| Formula | Space group | System | Functional | Remark | Isotropic hyperfine constant a(²⁹Si) [MHz] | ²⁹Si dipolar hyperfine coupling T (A∥ = a<sub>iso</sub> + 2T) [MHz] |
|---|---|---|---|---|---|---|
| diamond cubic Si | Fd-3m | Ga on Si's site next to In on Si's site, charge -1, spin 1/2, about C3v symmetry, nucleus: Si with 4 Si at 2.34 to 2.36 Å, 6.19 Å from the atom with the most spin, mean of 3 alike | hybrid DFT (HSE06) | the isotropic part lacks core polarization | -14.6 | -3.03 |